| compound | space group | theory | remark | result |
|---|---|---|---|---|
| LiAg4Cl5 | I4/m | r²SCAN | doubtful | hole mass (harmonic mean over directions) 1.187 m_e |
| Ge6SiO8 | F-43m, #216 | PBEsol | doubtful | hole mass (harmonic mean over directions) 3.986 m_e |
| Al2AsPSe8 | C2, #5 | rVV10 | - | hole mass (harmonic mean over directions) 0.623 m_e; shear modulus (Hill average) 9.18 GPa; Young's modulus (Hill average) 24.02 GPa; Poisson's ratio (Hill average) 0.308; longitudinal speed of sound in a polycrystal 2.849 km/s |
| NaLi2AsBr6 | R-3, #148 | r2SCAN+SOC | - | hole mass (harmonic mean over directions) 2.848 m_e |
| SrZn2P2 | I4/mmm, #139 | SOGGA11 | - | hole mass (harmonic mean over directions) 0.298 m_e; shear modulus (Hill average) 13.27 GPa; Young's modulus (Hill average) 36.70 GPa; elastic constant C11 124.4 GPa; elastic constant C12 14.54 GPa |
| LiAl3As2Se2 | P-4m2, #115 | r²SCAN | - | hole mass (harmonic mean over directions) 0.470 m_e |
| Cs3La2ScS6 | Cm, #8 | r²SCAN | doubtful | hole mass (harmonic mean over directions) 0.953 m_e |
| Mg2HgZnTe4 | P-4m2, #115 | r²SCAN | - | hole mass (harmonic mean over directions) 0.304 m_e |
| Cd2SnGeP4 | I-4, #82 | PBEsol | - | hole mass (harmonic mean over directions) 0.130 m_e; shear modulus (Hill average) 33.20 GPa; Young's modulus (Hill average) 85.85 GPa; elastic constant C11 99.55 GPa; elastic constant C12 53.59 GPa |
| MgCd2HgS4 | I-42m, #121 | r²SCAN | - | hole mass (harmonic mean over directions) 0.512 m_e |
| SbSeS | Cm, #8 | LDA | doubtful | hole mass (harmonic mean over directions) 0.505 m_e |
| BaSrCdTeO6 | Cm, #8 | PBEsol | doubtful | hole mass (harmonic mean over directions) 2.025 m_e |